{"compound": "Sc2Hf2Pd9Pt3", "space_group": "Cm, No. 8", "method": "DFT (r2SCAN)", "volume [Å³ per atom]": 16}